Computed values

[DD-PBE0 on HSE06 geometries] GaN, aluminum-manganese pair (Al_Ga–Mn_Ga), charge 0, spin 2, about Cs symmetry, nucleus: Ga with 4 N at 1.95 Å, 3.18 Å from the atom with the most spin, mean of 2 alike (remark: the sign means little, as η is near 1): C_Q(⁶⁹Ga) = -2.00 MHz